- non-crystalline InGaZnO4 formed by cooling at 3 kelvin per picosecond, O atom (bonded to 1 In, 1 Ga and 1 Zn; 2.87 Å from the defect) at an O vacancy (charge 0; the missing O was bonded to 2 In and 1 Zn; nearest metals Zn at 1.6 Å, In at 1.9 Å, In at 1.9 Å, Ga at 3.3 Å and Zn at 3.6 Å): HSE06 on r2SCAN geometries (remark: such values missed their lab check; a learned potential made the glass) quadrupole coupling C_Q of ¹⁷O 4.55 MHz